crystal  space group  method  cell volume per atom [A^3/atom]
ordered Sc0.75Al0.25N  I4/mmm  PBEsol  10.6